First-principles data

(101)-oriented α-cristobalite SiO2 with 4.9 single surface silanol groups per square nanometer, etch step (*O)3Ge(OH) + HF(g) + H2O(g) → (*O)3GeF + H2O(g) + H2O(g) (HF replacing OH, with H2O as the proton's relay; Ge in place of the reacting Si atom), cell area 1.63 nm² by r2SCAN+rVV10 => barrier ZPE correction (referenced to the adsorbed initial state) -0.05 eV, ΔZPE (separated reactants → TS) 0.14 eV, zero-point correction ΔE_ZPE to the adsorption energy of the co-adsorbed reactant pair 0.19 eV, zero-point energy correction to the reaction energy from separated reactants to separated products 0.01 eV
GaN (wurtzite), Li content 2.08% and Ti content 4.17% of cation sites, stress-free, Ga45Ti2LiN48 SQS supercell, one configuration by r²SCAN (remark: not checked against measurements) => k_t² 1.6 %
HF-induced Ge-H cleavage in Ge(GeH3)2(OH)-H (Ge cluster model, aqueous), microsolvated by 3 additional H2O, c(etchant) = 1 mol/L, direct path without an adduct by PBE0-D3(BJ)/SMD//B3LYP-D4 (remark: this method missed its lab check; the change with temperature is unreliable; ωB97M-V's barriers for Ge and SiGe are far above those from measured etch rates) => log10 k (Eyring, per bond, k in s⁻¹, 80 °C, 1 M etchant) -6.0
free-standing TiO2(100) thin film (rutile, P42/mnm, 6 cation layers), 2×2 cell, with 1 × (O replaced by 2 F) on each face per 54 Å² cell by r2SCAN+rVV10 (remark: not checked against measurements) => relative change in interlayer spacing from the bulk value for cation layers 1 and 2 (layer 1 at the face with the higher vacuum level) 3.8 %, relative change in interlayer spacing from the bulk value for cation layers 2 and 3 (layer 1 at the face with the higher vacuum level) 1.7 %, relative change in interlayer spacing from the bulk value for cation layers 3 and 4 (layer 1 at the face with the higher vacuum level) -0.5 %, relative change in interlayer spacing from the bulk value for cation layers 4 and 5 (layer 1 at the face with the higher vacuum level) 1.7 %, relative change in interlayer spacing from the bulk value for cation layers 5 and 6 (layer 1 at the face with the higher vacuum level) 4.0 %
gas-phase reaction ScCp2(OMe) → ScCp2 + OMe by a collision-limit estimate on CCSD(T)//PBE0-D3(BJ) (remark: not checked against measurements) => common logarithm of an upper bound on the high-pressure-limit rate constant in s⁻¹ at 200 °C -31.2, common logarithm of an upper bound on the high-pressure-limit rate constant in s⁻¹ at 300 °C -22.5, common logarithm of an upper bound on the high-pressure-limit rate constant in s⁻¹ at 400 °C -16.3
the transition state of the gas-phase ligand exchange WF6 + TiCl4 → WClF5 + TiCl3F, singlet path, step 2 of 2 by ωB97X-D3(BJ) => r_W–F (bond cleaved in the reaction) 2.05 Å, Mayer bond order (MBO) of the W–F bond cleaved during the reaction 0.50, r_Ti–Cl (bond cleaved in the reaction) 2.42 Å, Mayer bond order (MBO) of the Ti–Cl bond cleaved during the reaction 0.64, W–Cl distance (bond formed in the reaction) 2.54 Å, W-Cl Mayer bond order (bond formed by the reaction) 0.57
β-gallium(III) oxide, Pd_i by DD-RSH-CAM (remark: a lower state may be missing; this method missed its lab check on levels) => ZPL for capture of a valence-band hole (initial charge state +1) 3.00 eV, relaxation energy for hole capture in charge state +1 1.55 eV, mean phonon energy ħω for hole capture at q = +1 55 meV, lower limit of the Huang-Rhys parameter for hole capture at q = +1 28.1, classical nonradiative hole-trapping barrier (defect charge +1 before capture) 0.34 eV, emission maximum assuming radiative hole capture by a center of charge +1 1.45 eV
Cl atom adsorbed on bare ZrN(100), areal density of adsorbates: 0.73 nm⁻² by vdW-DF2 => shortest adsorbate–surface Cl–Zr distance 2.53 Å
Ni(acac)2 adsorbed on Al/Ni-terminated NiAl(110) precovered with 12.2 Al per nm², 1.64 nm² cell, acac: acetylacetonate by rev-vdW-DF2 (remark: an adsorbed state may be short-lived) => shortest Ni-Al distance (adsorbate Ni, surface Al) 2.90 Å, shortest O-Al distance (adsorbate O, surface Al) 1.82 Å, shortest C-Al distance (adsorbate C, surface Al) 2.06 Å, nickel–carbon bond length in the adsorbate 1.98 Å, maximum C–C bond distance in the adsorbate 1.53 Å, largest C-O bond length inside the adsorbate 1.52 Å
hydroxylated bixbyite Y2O3(111) (3.1 bridging OH per nm²) with adsorbed NO, adsorbed without dissociation, 0.52/nm² by r2SCAN+rVV10 => shortest adsorbate–surface N–Y distance 2.53 Å, shortest adsorbate–surface O–Y distance 2.39 Å, shortest adsorbate–surface N–O distance 1.55 Å, largest Δd(N-O) on adsorption 0.123 Å
AlAg2Li in Fm-3m, grain-boundary-free, perfectly rough surfaces (p = 0), orientationally averaged by r2SCAN + spin-orbit coupling + a Boltzmann size-effect model (remark: not checked against measurements; its bulk resistivity comes from a calculation that missed its lab check) => thin-film resistivity at 295 K and 5 nm thickness 12.7 μΩ-cm, thin-film resistivity at 295 K and 10 nm thickness 8.96 μΩ-cm, thin-film resistivity at 295 K and 20 nm thickness 6.90 μΩ-cm, thin-film resistivity at 295 K and 50 nm thickness 5.59 μΩ-cm
gas-phase reaction HfBr4⁻ → HfBr3⁻ + Br by ωB97M-V//ωB97X-D3(BJ) (remark: not checked against measurements) => dissociation energy at 0 K 4.43 eV
diamond cubic silicon, Ti_Si, charge state q = 0 by GGA-PBEsol (remark: from a small supercell, whose images affect the defect strongly) => isotropic on-site force constant of Ti 10.2 eV/Å²
H adatom on Rh(111) already carrying 6.0 CH3C species/nm², supercell area of 1.01 nm² by r2SCAN+rVV10//rev-vdW-DF2 (remark: the same calculation in rev-vdW-DF2 missed its lab check on clean surfaces; the slab's lower magnetic state isn't used) => formation energy E_f with respect to gaseous H2 -0.64 eV, E_ads − E_ads(clean surface), positive if weaker -0.01 eV
decomposition of surface-bound SiHCl2 to surface-bound SiCl2 and hydrogen adatom on Ru(0001) by optB88-vdW//rev-vdW-DF2 (remark: not checked against measurements) => ΔrE for separately adsorbed species -0.14 eV
gaseous CH2I2, name: diiodomethane by B2GP-PLYP-D3(BJ)//ωB97X-D3(BJ) => vertical ionization energy 9.12 eV
gas-phase reaction SiCl(CH3)3 + SiH3NHSiH3 → Si(CH3)3(N(SiH3)2) + HCl, second reactant: a molecular model of an imide bridge; surface modeled: silicon nitride by CCSD(T)//ωB97X-D3(BJ) (remark: not checked against measurements) => enthalpy change of the reaction at 298 K 33.7 kJ mol⁻¹
OH-terminated amorphous HfO2 (6.7 OH nm⁻²), reaction O-H* + Ru(EtCp)2 → O-Ru(EtCp)* + EtCpH (Ru(EtCp)2 = bis(ethylcyclopentadienyl)ruthenium) at a full inhibitor layer of acetylacetone (enol) (bound by Hacac + OH* → C5H7O2* + H2O; 3.3 per nm²), surface cell area 1.19 nm² by HSE06-D3(BJ)//r2SCAN+rVV10 (remark: not checked against measurements; a higher saddle may lie on the way; a surface atom is drawn up, over an unknown barrier; an unconfirmed saddle; one patch of a glass that a learned potential made) => transition-state energy referenced to the reactants at infinite separation 3.86 eV, change in transition-state energy due to the inhibitor (inhibited − uninhibited, most favorable site on each) 3.13 eV
electron-induced dipolar dissociation of gaseous GeH2(SiH3) into H⁻ and rearranged GeH(SiH3)⁺ by B2GP-PLYP-D3(BJ)//ωB97X-D3(BJ) (remark: not checked against measurements) => thermochemical onset at 0 K 9.96 eV
ligand redistribution IrF6(g) + SiCl4(g) → IrClF5(g) + SiCl3F(g) by PBE0-D3(BJ)//ωB97X-D3(BJ) (remark: not checked against measurements; strong spin-orbit coupling is left out) => enthalpy change of the reaction at 298 K -84.2 kJ mol⁻¹
the reaction Ti(CH3)Cl3(g) + 3 Al(CH3)3(g) → Al3Ti(s) + 7/2 C2H6(g) + 3 CH3Cl(g) by ωB97M-V with measured sublimation enthalpies and rev-vdW-DF2's formation energy of the solid (remark: this method missed its lab check) => enthalpy change of the reaction at 298 K 0.62 eV
the gas-phase ligand exchange TaCl5 + Al(CH3)3 → Ta(CH3)Cl4 + Al(CH3)2Cl by PBE0-D3(BJ)//ωB97X-D3(BJ) (remark: not checked against measurements) => enthalpy change of the reaction at 298 K -42.2 kJ mol⁻¹
a-Si3N4 with 4.3 NH2/nm² and 4.3 NH/nm², reaction N-H* + Ru(tmm)(CO)3 → N-Ru(CO)3(tmm·H)* (Ru(tmm)(CO)3 = tricarbonyl(trimethylenemethane)ruthenium) at a full inhibitor layer of butanoic acid (bound by nPrCOOH + NH2* → C4H7O2* + NH3; 4.3 per nm²), less one molecule per cell,, at a gas pressure of 10 Pa, in a 1.16 nm² simulation cell by transition-state theory on r2SCAN+rVV10 (remark: not checked against measurements; its edge-sharing tetrahedra may be unusually reactive; no saddle was found; one patch of a glass that a learned potential made; the product can fall back, so it assumes a further step that takes 1 s; the products lie above the transition state; the slab has a lower form; with estimated vibrations) => log10(r_net / s⁻¹) per site at 150 °C, competing reactions neglected -29.2, log10(r_net / s⁻¹) per site at 250 °C, competing reactions neglected -26.2, log10(r_net / s⁻¹) per site at 350 °C, competing reactions neglected -24.2
the aqueous equilibrium [Pb(H2PO4)(H2O)4]⁺ ⇌ [Pb(HPO4)(H2O)3] + H2O + H⁺, ligand, in any protonation state: phosphate by r2SCAN-D4/SMD//B3LYP-D4 with 12 explicit outer waters (remark: the same calculation in ωB97M-V/SMD missed its lab check; the method's mean absolute error on like measurements is 2.6 log units) => negative base-10 logarithm of the acid dissociation constant at 25 °C 1.5
w-GaN:Yb with Yb at 16.7% of cation sites, stress-free, Ga40Yb8N48 SQS supercell, one configuration, monodomain by r2SCAN+rVV10 (remark: not checked against measurements) => C11 299 GPa, C12 136 GPa, C13 116 GPa, C33 291 GPa, C44 80 GPa
the reaction CH2CNC* → CH2C* + CN* on Al-terminated RuAl(100) by optB88-vdW//rev-vdW-DF2 (remark: the same calculation in rev-vdW-DF2 missed its lab check) => activation energy from the adsorbed reactant 1.28 eV
aqueous cleavage of the Si-O bond of Si(CH3)3-OSi(OH)3 (a cluster model of a silylated oxide or low-k film) by water (helped by NH3), microsolvated by 3 additional H2O, c(etchant) = 1 mol/L, direct path without an adduct by LC-ωPBE-D3(BJ)/SMD//B3LYP-D4 (remark: this method missed its lab check) => Gibbs free energy of the reactant complex relative to the separated reactants at 25 °C 11.7 kJ mol⁻¹, Gibbs energy of the transition state relative to the separated reactants (Si-O forms, Si-O breaks and H transfer, 25 °C) 90.5 kJ/mol, Gibbs free energy of the product complex relative to the separated reactants at 25 °C 24.3 kJ mol⁻¹
BH3 adsorbate on a clean NiSi(010) substrate, space group Pnma (No. 62, standard setting), b shortest, adsorbed without dissociation, 0.89/nm² by r2SCAN+rVV10 (remark: not checked against measurements; the thin slab distorts; counts from the monomer, though the vapour can be largely dimers; the surface is metastable, as it has a lower form) => energy of adsorption, negative when adsorption is favorable -2.05 eV
gas-phase DEA reaction ReO2 + e⁻ → ReO + O⁻ by r2SCAN-D4//ωB97X-D3(BJ) (remark: not checked against measurements; a ground state's spin is unsure; lacks the spin-orbit correction) => thermochemical onset at 0 K 5.79 eV
reaction W((CH3)3CN)2(N(CH3)2)2(g) + 2 SiH4(g) → WSi2(s) + 2 CH3C(CH2)CH3(g) + 2 CH3NCH2(g) + 3 H2(g) + 2 NH3(g) by ωB97M-V with measured sublimation enthalpies and rev-vdW-DF2's formation energy of the solid (remark: this method missed its lab check) => enthalpy change of the reaction at 298 K 0.39 eV
amorphous Al2O3 with 7.2 F per nm², top Al atom (originally bonded to 2 O and 2 F) carrying 3 Br (the surface has 3 F fewer), 1.11 nm² cell by r2SCAN+rVV10 (remark: a state may be metastable; one patch of a glass that a learned potential made; the surface is metastable, as it has a lower form) => Bader charge of the Al atom 2.44 e, Q_Bader(ligands, total) -2.39 e, outward shift of the Al atom 2.07 Å, minimum Al-surface bond length 1.76 Å, number of unbroken bonds between the Al atom and the surface 1
tetragonal (P4mm) PbTiO3(001) sandwiched between SrO-terminated SrRuO3(001) electrodes under short-circuit conditions, TiO2-terminated film of 25 cation planes, cubic perovskite SrRuO3 electrodes coherently strained to the film, sharp interfaces, monodomain by r2SCAN+rVV10 (remark: the same calculation in HSE06 missed its lab check; sensitive to spin; carriers spilled into the film in r2SCAN+rVV10, so barriers and fields reflect a pinned band edge, not the interface) => Φn (P pointing away from the interface) 1.74 eV, electron barrier Φe at the interface with positive bound polarization charge -0.31 eV, hole injection barrier at the electrode from which the polarization points away 0.22 eV, EF − EV at the interface that the polarisation points towards 2.28 eV